First-principles data

At the DFT (r2SCAN) level, Cr3Si on InGaP2(001) shows an interface energy of 1.63 J/m².
According to DFT (r2SCAN), the ZrPt3/β-Ga2O3(100) interface has an interface energy of 0.36 J/m².